Calculated properties

Calculations on Ta$_{4}$Cu$_{3}$ in P6/mmm, hexagonal with EAM (force field) yield a volume per atom of 15 Å³/atom.